r2SCAN+rVV10 run on amorphous Al₂O₃ surface with an OH density of 7.2 nm⁻², Mo(C6H6)2 adsorbed on a full inhibitor layer of bis(dimethylamino)dimethylsilane (bound by SiMe2(NMe2)2 + H* → SiC4H12N* + C2H7N; 1.8 per nm²), less one molecule per cell,, in-plane cell area 1.11 nm² (remark: one patch of a glass that a learned potential made; the slab has a lower form) finished: shortest H–Al distance between the molecule and the surface (H in the molecule, Al in the surface) = 2.63 angstrom, z-position of the precursor Mo relative to the top heavy atom of the undisturbed layer = -0.2 angstrom, net Bader charge of the adsorbed molecule = 0.04 e